Simulation summary

Within DFT-r2SCAN, K on Ta's site in amorphous Ta40W35Si25 (mean over sites) (remark: not checked against measurements; a learned potential made the glass; only 1 site gave a value; sites were chosen for an easy hop of the host's atom) is found to have an attractive interaction energy with a neighbouring Ta vacancy (negative if repulsive) of 1.71 eV.
substitutional germanium on an tantalum site in a-TaC (averaged over the different sites) was studied in PBEsol on r2SCAN geometries (remark: not checked against measurements; a learned potential made the glass; some hops differ from the host atom's; only 2 sites gave a value; sites were chosen for an easy hop of the host's atom), where its attractive interaction energy with a neighbouring Ta vacancy (negative if repulsive) equals 0.20 eV and its difference in vacancy-mediated diffusion activation energy from Ta self-diffusion, taken as barrier difference less vacancy binding energy equals -1.64 eV.
Within RPBE on r2SCAN geometries, substitutional germanium on an tantalum site in a-Ta₄N (averaged over the different sites) (remark: not checked against measurements; a learned potential made the glass; some hops don't start from their lowest state; some hops differ from the host atom's; sites were chosen for an easy hop of the host's atom) is found to have an attractive interaction energy with a neighbouring Ta vacancy (negative if repulsive) of 0.08 eV.
substitutional antimony on an tantalum site in a-Ta₄N₅ (averaged over the different sites) was studied in RPBE on r2SCAN geometries (remark: not checked against measurements; a learned potential made the glass; some hops differ from the host atom's; some hops don't start from their lowest state; sites were chosen for an easy hop of the host's atom), where its attractive interaction energy with a neighbouring Ta vacancy (negative if repulsive) equals 0.05 eV.
substitutional platinum on an tantalum site in a-Ta₄₀W₃₅Si₂₅ (averaged over the different sites) was studied in RPBE on r2SCAN geometries (remark: not checked against measurements; a learned potential made the glass; only 2 sites gave a value; sites were chosen for an easy hop of the host's atom), where its attractive interaction energy with a neighbouring Ta vacancy (negative if repulsive) equals 0.08 eV, its migration energy for exchange with a neighbouring Ta vacancy equals 0.52 eV and its difference in vacancy-mediated diffusion activation energy from Ta self-diffusion, taken as barrier difference less vacancy binding energy equals -0.40 eV.
Within DFT-r2SCAN, substitutional yttrium on an tantalum site in a-TaC (averaged over the different sites) (remark: not checked against measurements; a learned potential made the glass; some hops differ from the host atom's; sites were chosen for an easy hop of the host's atom) is found to have an attractive interaction energy with a neighbouring Ta vacancy (negative if repulsive) of 0.74 eV.
substitutional ruthenium on an tantalum site in a-Ta₅₀N₃₂O₁₈ (averaged over the different sites) was studied in RPBE on r2SCAN geometries (remark: not checked against measurements; a learned potential made the glass; some hops differ from the host atom's; sites were chosen for an easy hop of the host's atom), where its attractive interaction energy with a neighbouring Ta vacancy (negative if repulsive) equals -0.47 eV.